Computed values

1. FeCu (space group P4/mmm, #123): PBEsol (remark: doubtful) product of resistivity and electron mean free path, averaged over directions 5.801 10⁻¹⁶ Ω m², bulk resistivity × MFP, basal plane 5.231 10⁻¹⁶ Ω m²